Calculated properties

[r2SCAN meta-GGA] WSTe, 2D slab: lattice constant a = 3.364 Å, height between the outermost atoms = 3.362 Å
[DFT (PBE)] Ti3W3Al2C4 (P-3m1, trigonal), Fe substitutional on Al, 16.7% Fe-doped: lattice constant a = 3.025 Å, lattice constant c = 18.72 Å, mean distance from the doped site to its 12 nearest neighbours = 2.915 Å, change in volume per atom = -0.254 %
[r2SCAN meta-GGA] AuBe5-type LuCu5, Pt substitutional on Cu (6-fold site), 1-in-20 replacement: lattice constant a = 6.942 Å, mean distance from the doped site to its 6 nearest neighbours = 2.528 Å, change in volume per atom = 1.647 %
[DFT (PBEsol)] Li3In (Fm-3m, cubic), Mn substitutional on Li (next to 8 Li), 1-in-24 replacement: lattice constant a = 6.537 Å, mean distance from the doped site to its 8 nearest neighbours = 2.841 Å, change in volume per atom = -2.305 %
[DFT-LDA] TiTaNbC3 (P3m1): lattice constant a = 3.095 Å, lattice constant c = 7.556 Å
[r2SCAN meta-GGA] ThIrGa (P31m, trigonal), Ru substitutional on Ir (next to 3 Ga and 6 Th), 1-in-9 replacement: lattice constant a = 7.205 Å, lattice constant c = 4.100 Å, mean distance from the doped site to its 9 nearest neighbours = 2.921 Å, change in volume per atom = -0.312 %
[DFT (PBE)] ordered Ga0.5Al0.5N (Cm, monoclinic), -3.6% biaxial strain in the (100) plane (hexagonal {0001}): lattice constant a = 11.72 Å, lattice constant b = 3.060 Å, lattice constant c = 5.293 Å
[r2SCAN meta-GGA] GaB2As3 (Imm2, orthorhombic), C substitutional on B, 25% C-doped: lattice constant a = 3.653 Å, lattice constant b = 10.64 Å, lattice constant c = 5.031 Å, mean distance from the doped site to its 4 nearest neighbours = 2.103 Å, change in volume per atom = -0.454 %